Simulation summary

N dangling bond plus added H (two Si back-bonds) near the Si3N4/Al0.25Ga0.75N polar-face interfaces, 3.4 Å into amorphous Si3N4 from interface 2 (N face, (000-1), of Al0.25Ga0.75N) by HISS (remark: one site in one model; the defect moves or rebonds away from this site; its rebonding leaves an atom further out short of a bond; a lower structure may be missing; a form with H as a separate proton is probably lower; not checked against measurements) => energy released on binding a free H atom when EF lies at the top of the Al0.25Ga0.75N valence band 2.66 eV
defect complex of N_O and H near the interface of amorphous HfO2 on amorphous In3GaZn2O8, distance from interface 1 into the amorphous In3GaZn2O8: 2.6 Å by DFT-HSE06 (remark: one site in one model; includes a wider rearrangement of the stack; its depth differs with its charge; the passivant doesn't stay bonded at the defect; a nearby site is lower; a lower state of another sort isn't counted; not checked against measurements) => energy released on binding a free H atom, with the defect in charge state +5 both before and after 3.05 eV, binding energy with respect to atomic H (positive = exothermic binding) at EF = EV of amorphous In3GaZn2O8 4.11 eV, Eb(H) at EF = midgap of a-In3GaZn2O8 (vs. free H atom, Eb > 0 means bound) 3.05 eV
complex of hydrogen with silicon-site platinum close to where Si4O5N2 meets (001)-oriented Si, 3.4 Å from interface 1 on the Si side by DFT-HSE06 (remark: one site in one model; not checked against measurements) => energy released on binding a free H atom, with the defect in charge state +1 both before and after 2.48 eV, energy released on binding a free H atom, with the defect in charge state 0 both before and after 2.27 eV, energy released on binding a free H atom, with the defect in charge state -1 both before and after 2.53 eV, energy released on binding a free H atom, with the defect in charge state -2 both before and after 2.46 eV, E_bind (isolated H atom reference, EF = E_VBM(Si), > 0 if bound) 2.48 eV, energy gained on binding a free hydrogen atom when the Fermi level lies at silicon mid-gap 2.27 eV
complex of hydrogen with germanium-site nitrogen close to where GeO2 meets (001)-oriented Ge, 4.0 Å from interface 1 on the Ge side by DFT-r2SCAN (remark: one site in one model; not checked against measurements) => energy released on binding a free H atom, with the defect in charge state 0 both before and after 3.17 eV, energy released on binding a free H atom, with the defect in charge state -1 both before and after 2.70 eV, E_bind (isolated H atom reference, EF = E_VBM(Ge), > 0 if bound) 3.03 eV, energy gained on binding a free hydrogen atom when the Fermi level lies at germanium mid-gap 2.90 eV, dissociation energy to release a free H atom with the Fermi level at the CBM of Ge (positive if bound) 2.77 eV
V_Si plus added H close to the interface between Si3N4 and Si(001), 1.2 Å from interface 1 on the Si side by DFT-r2SCAN (remark: one site in one model; includes a wider rearrangement of the stack; its rebonding leaves an atom further out short of a bond; the passivant doesn't stay bonded at the defect; its depth differs with its charge; not checked against measurements) => energy released on binding a free H atom, with the defect in charge state 0 both before and after 2.55 eV
Si dangling bond (backed by three N) after H addition, near the Si3N4/GaN(1-100) interface, distance from interface 2 into the amorphous Si3N4: 5.0 Å by HISS (remark: one site in one model; a lower structure may be missing; not checked against measurements) => binding energy relative to an isolated H atom with the Fermi level at the conduction band minimum of GaN (positive = bound) 3.64 eV
defect complex of N_O and H near the interface of amorphous Al2O3 on amorphous InGa3Zn2O8, distance from interface 1 into the amorphous InGa3Zn2O8: 0.2 Å by DFT-r2SCAN (remark: one site in one model; the passivant doesn't stay bonded at the defect; its depth differs with its charge; not checked against measurements) => energy released on binding a free H atom, with the defect in charge state +1 both before and after 3.83 eV
Al on Ga's site with added H near the interface of amorphous SiO2 on β-Ga2O3(-201), depth 2.5 Å in β-Ga2O3 (from interface 1) by DFT-HSE06 (remark: one site in one model; not checked against measurements) => energy released on binding a free H atom, with the defect in charge state +1 both before and after 4.76 eV, binding energy (positive if bound) relative to a free H atom (Fermi level at mid-gap of β-Ga2O3) 3.48 eV, binding energy (positive if bound) relative to a free H atom (Fermi level at the CBM of β-Ga2O3) 1.38 eV
O on N's site with added H near the interface of pseudomorphic Al0.25Ga0.75N on GaN(0001), 3.4 Å into the Al0.25Ga0.75N from interface 1, the Ga face, (0001), of GaN against Al0.25Ga0.75N by HISS (remark: one site in one model; not checked against measurements) => energy released on binding a free H atom, with the defect in charge state +1 both before and after -0.61 eV, binding energy relative to an isolated H atom with the Fermi level at the conduction band minimum of GaN (positive = bound) 1.47 eV
defect complex of W_Ga and H near the interface of amorphous HfO2 on amorphous InGaZnO4, distance from interface 1 into the amorphous InGaZnO4: 1.4 Å by DFT-r2SCAN (remark: one site in one model; not checked against measurements) => energy released on binding a free H atom, with the defect in charge state +1 both before and after 3.00 eV
(V_O + H) near the interface of β-Ga2O3(-201) with overlying amorphous Al2O3, distance from interface 1 into the amorphous Al2O3: 5.0 Å by DFT-HSE06 (remark: one site in one model; a lower structure may be missing; not checked against measurements) => binding energy (positive if bound) relative to a free H atom (Fermi level at the CBM of β-Ga2O3) 2.95 eV
O dangling bond (backed by one Al) with added H near the interface of amorphous Al2O3 on monolayer MoS2, distance from interface 2 into the amorphous Al2O3: 0.3 Å by r²SCAN+rVV10 (remark: one site in one model; includes a wider rearrangement of the stack; the carrier is trapped on other atoms nearby; a lower structure may be missing; a form with H as a separate proton is probably lower; not checked against measurements) => energy released on binding a free H atom, with the defect in charge state 0 both before and after 4.87 eV